Computed values

orthorhombic AuNb₆Ta (Amm2) | DFT (r2SCAN) | density of states within about 0.2 eV of the Fermi level 0.775 states/eV per atom
tetragonal CuMgSTe (P4/mmm) | DFT-PBEsol | density of states within about 0.2 eV of the Fermi level 0.425 states/eV per atom | mean Fermi velocity 5.153 10⁵ m/s